crystal & symmetry & system & theory & remark & E$_{form}$ [eV] \\
\hline
LaPtGaN & P4/nmm & neutral Pt vacancy, 32-atom cell, from the pure elements & DFT-HSE06 & doubtful: it includes the strain energy of another functional's geometry & 2.60 \\